First-principles data

B3PAsSb (P3m1, no. 156) by HSE06 hybrid DFT → calculated smallest direct gap 2.333 eV, hole mass (harmonic mean over directions) 0.260 m_e